## one Se atom on free-standing graphene with a six-atom hole (one ring) whose 6 rim atoms are replaced by N
r2SCAN+rVV10 results
remark: not checked against measurements; roughly relaxed, and needn't be a minimum or a saddle
energy relative to the free atom (held at the neck of the widest channel): -0.87 eV

## one Ir atom on suspended graphene with a C mono-vacancy under 2% tensile biaxial strain
HSE06+rVV10 on r2SCAN+rVV10 geometries results
remark: the same calculation in r2SCAN+rVV10 missed its lab check; the saddle is unconfirmed
saddle-point energy for permeation relative to the free atom: -7.38 eV
relative energy of the pass-through transition state (zero: adatom on pristine sheet): -6.03 eV

## single Hf atom on S-deficient freestanding monolayer 1H-NbS2, one S atom removed from the top surface
RPBE on rev-vdW-DF2 geometries results
remark: the same calculation in r2SCAN+rVV10 missed its lab check
saddle-point energy for permeation relative to the free atom: -4.31 eV
relative energy of the pass-through transition state (zero: adatom on pristine sheet): 2.57 eV

## Ta single atom + 2 V_S2 (adjacent columns) in free-standing 1H-MoS2 monolayer
r2SCAN+rVV10 results
remark: this method missed its lab check
saddle-point energy for permeation relative to the free atom: -5.68 eV
energy relative to bulk Ta at the transition state for passing through: 2.63 eV
relative energy of the pass-through transition state (zero: adatom on pristine sheet): -2.56 eV

## one N atom on free-standing monolayer h-BN with a single B vacancy
rev-vdW-DF2 on r2SCAN+rVV10 geometries results
remark: r2SCAN+rVV10 missed the one such barrier measured; changing places with one of the sheet's atoms may be far easier; partly strain, at r2SCAN+rVV10's lattice constant
saddle-point energy for passage through the sheet relative to the isolated atom: -8.22 eV
energy relative to ½ N2 (at the transition state for passing through): -3.11 eV
energy relative to an adatom on the pristine sheet (at the transition state for passing through): -7.71 eV

## one Ti atom on free-standing monolayer 1T-HfS2 with two S vacancies, one in each face and as close as they can be
rev-vdW-DF2 on r2SCAN+rVV10 geometries results
remark: the same calculation in r2SCAN+rVV10 missed its lab check; the highest hop lies on one face, not in the crossing
saddle-point energy for permeation relative to the free atom: -3.15 eV
relative energy of the pass-through transition state (zero: adatom on pristine sheet): 1.55 eV

## single Mg atom on S-deficient freestanding monolayer 1H-NbS2, one S atom removed from the top surface
r2SCAN+rVV10 on rev-vdW-DF2 geometries results
remark: this method missed its lab check; noisy, as this method makes the sheet falsely magnetic
saddle-point energy for permeation relative to the free atom: -0.17 eV
relative energy of the pass-through transition state (zero: adatom on pristine sheet): 2.87 eV

## single Mn atom on a freestanding h-BN sheet, one layer thick, with one N atom removed
RPBE on r2SCAN+rVV10 geometries results
remark: the same calculation in r2SCAN+rVV10 missed its lab check; the top is a crossing of two electronic states
saddle-point energy for permeation relative to the free atom: 0.36 eV
relative energy of the pass-through transition state (zero: adatom on pristine sheet): 0.29 eV

## one Au atom on defective free-standing monolayer 1H-MoS2 (a single V_S in the upper face) under 6% biaxial tension
HSE06+rVV10 on r2SCAN+rVV10 geometries results
remark: the same calculation in r2SCAN+rVV10 missed its lab check; the highest hop lies on one face, not in the crossing
saddle-point energy for permeation relative to the free atom: -1.25 eV
relative energy of the pass-through transition state (zero: adatom on pristine sheet): -0.15 eV

## one Al atom on free-standing pristine monolayer 1H-WSe2, at 2% biaxial tension
HSE06+rVV10 on r2SCAN+rVV10 geometries results
remark: the same calculation in r2SCAN+rVV10 missed its lab check; the saddle is unconfirmed
saddle-point energy for permeation relative to the free atom: 0.42 eV

## one Nb atom on a substrate-free 1T-PtS2 single layer with an isolated S vacancy in the upper atomic plane of S
rev-vdW-DF2 on r2SCAN+rVV10 geometries results
remark: the same calculation in r2SCAN+rVV10 missed its lab check
saddle-point energy for permeation relative to the free atom: -5.14 eV

## one Ti atom on free-standing pristine monolayer GaSe
r2SCAN+rVV10 results
remark: this method missed its lab check; the highest hop lies on one face, not in the crossing
saddle-point energy for permeation relative to the free atom: -1.13 eV
energy relative to bulk Ti at the transition state for passing through: 3.75 eV